Simulation summary

formula; space group; case; method; remark; work function [eV]
(0 0 1) tetragonal Ta3Mo surface; #129; 13.0 Å slab; PBEsol; -; 4.03
(10-10) hexagonal CrRh5 surface; #189; 8.0 Å slab; HSE06; -; 4.28
(0 1 0) monoclinic TiWNi2Si2 surface; #11; 5.4 Å slab; LDA; -; 4.99
(1 1 0) tetragonal Au4Si surface; #121; 8.0 Å slab; HSE06; doubtful; 4.36
Co2NiAl; R3m; (11-20) surface, 3.8 Å film; PBEsol; -; 4.36
(1 1 0) cubic ScHfRhCo surface; #216; 6.7 Å slab; HISS; doubtful; 4.09
(1 0 0) monoclinic Pb3SSeTe surface; #12; 6.5 Å slab; LDA; -; 4.41
ScGeTe4; Cmc21; sheet, 1 layer; r²SCAN+rVV10; -; 5.13